SevenNet-0 (machine-learned potential) predicts that Cd$_6$Hg$_3$Se$_2$Te$_8$Zn [#5] has a formation energy of -0.42 eV per atom.

DFT-LDA gives ordered GeAs$_{0.5}$P$_{0.5}$ [#8] (remark: doubtful: it includes the strain energy of another functional's geometry) a formation energy of -0.01 eV per atom.

DFT-LDA gives Ge$_2$Mg$_3$N$_8$Si$_2$Zn [#1] a formation energy of -1.12 eV per atom.

DFT (PBEsol) gives ordered Sc$_{0.8}$In$_{0.2}$N [#12] a formation energy of -1.60 eV per atom.

DFT (PBEsol) gives Ba$_2$NbO$_6$Ti [#225] a formation energy of -3.09 eV per atom.

DFT (PBE) predicts that ordered Zr$_{0.5}$Ti$_{0.5}$N [#12] has a formation energy of -1.71 eV per atom.

r2SCAN meta-GGA predicts that an atomically thin sheet of ordered In$_{0.5}$Ga$_{0.5}$Se has a formation energy of -0.66 eV per atom.

PBE+D3(BJ) gives AsH$_2$O$_{10}$PZn$_4$ [#1] (remark: doubtful: it includes the strain energy of another functional's geometry) a formation energy of -1.55 eV per atom.

DFT (PBE) gives ordered In$_{0.8}$Al$_{0.2}$As [#160] a formation energy of -0.27 eV per atom.

DFT-LDA predicts that GaSe [P63/mmc] (remark: doubtful: it includes the strain energy of another functional's geometry) has a formation energy of -0.39 eV per atom. In experiments on GaSe (phase not stated), the formation enthalpy is -161.2 kJ/mol.

LAK gives MgZn2O3 [Imm2] (remark: doubtful: it includes the strain energy of another functional's geometry) a formation energy of -2.17 eV per atom.

RPBE gives ordered Ta$_{0.5}$Nb$_{0.5}$C [#187] (remark: doubtful: it includes the strain energy of another functional's geometry) a formation energy of -0.22 eV per atom.

PET-OMat-S (machine-learned potential) gives HfS$_2$Se$_2$Ti [#6] (remark: doubtful: it includes the strain energy of another functional's geometry) a formation energy of -1.30 eV per atom.

r2SCAN meta-GGA predicts that SSeZr [#8] (remark: doubtful: it includes the strain energy of another functional's geometry) has a formation energy of -1.69 eV per atom.

SevenNet-l3i5+D3(BJ) (machine-learned potential) gives GeN$_4$Si$_2$ [#6] a formation energy of -0.88 eV per atom.

DFT (PBEsol) gives ordered Sn$_{0.5}$Si$_{0.5}$O$_2$ [#30] a formation energy of -2.17 eV per atom.

DFT (PBE) predicts that BaMoAs2O8 [C2/m] (remark: doubtful: it includes the strain energy of another functional's geometry) has a formation energy of -1.66 eV per atom.

SevenNet-l3i5 (machine-learned potential) predicts that C$_2$HfNb [#59] has a formation energy of -0.80 eV per atom.

DFT-LDA predicts that CdNiS$_2$ [#156] (remark: doubtful: it includes the strain energy of another functional's geometry) has a formation energy of -0.35 eV per atom.

r2SCAN meta-GGA predicts that AlCu [#187] has a formation energy of -0.14 eV per atom. As measured, AlCu (C2/m) has a formation enthalpy of -9.8 kcal/mol (298 K).

PET-OMAD-S+D3(BJ) (machine-learned potential) gives As$_2$In$_6$PSb$_3$ [#156] a formation energy of -0.03 eV per atom.

SevenNet-l3i5 (machine-learned potential) gives an atomically thin sheet of AsGe$_5$P$_5$Si [#8] (thickness 1 layer) (remark: doubtful: it includes the strain energy of another functional's geometry) a formation energy of -0.02 eV per atom.

MACE-MPA-0 (machine-learned potential) predicts that YZrCo6B4 [P6/mmm] has a formation energy of -0.51 eV per atom.

DFT (PBE) gives Cs2LaYZn2Te6 [C2/m] a formation energy of -1.14 eV per atom.